Calculated properties

With r²SCAN+U, we obtain for MgCoSn2V3(PO4)6 (space group P1) a volume magnetization μ0M of 0.049 T.
Calculations on the Ca-Ni-Pt-Ga compound Ca2NiPt3Ga4 (space group P-4m2) with DFT-r2SCAN yield a volume magnetization μ0M of 0.022 T and a Fermi-level spin polarization of 9 %.
With r²SCAN+U, we obtain for sodium nickel palladium oxide (NaNiPdO4) (space group Imma) a volume magnetization μ0M of 0.15 T.
Calculations on Mn2Au6In (space group C2/m) with DFT-r2SCAN yield a volume magnetization μ0M of 0.63 T and a Fermi-level spin polarization of -21 %.
Calculations on Li2CdNpF8 (space group I-4) with DFT-r2SCAN yield a volume magnetization μ0M of 0.24 T.
Calculations on strontium ruthenium oxide (SrRu3O12) (space group R3c) with DFT-r2SCAN yield a volume magnetization μ0M of 0.073 T and a Fermi-level spin polarization of 100 %.
Calculations on the Co-Pt-Al compound Co3PtAl4 (space group P4/mmm) with DFT-r2SCAN yield a volume magnetization μ0M of 0.023 T and a Fermi-level spin polarization of 4 %.
With DFT-r2SCAN, we obtain for calcium protactinium plutonium oxide (Ca2PaPuO8) (space group Cmmm) a volume magnetization μ0M of 0.065 T.
With DFT-r2SCAN, we obtain for VFeCoRh (space group I-4m2) a volume magnetization μ0M of 0.77 T and a Fermi-level spin polarization of -46 %.
Calculations on the W-Cr compound WCr3 (space group Cmcm) with DFT-r2SCAN yield a volume magnetization μ0M of 0.014 T and a Fermi-level spin polarization of -5 %.
Calculations on CsRb2Cu2Cl6 (space group C2/m) with r²SCAN+U+rVV10 yield a volume magnetization μ0M of 0.033 T and a Fermi-level spin polarization of -100 %.
With DFT-r2SCAN, we obtain for Pd5Pt2 (space group C2/m) a volume magnetization μ0M of 0.32 T and a Fermi-level spin polarization of -43 %.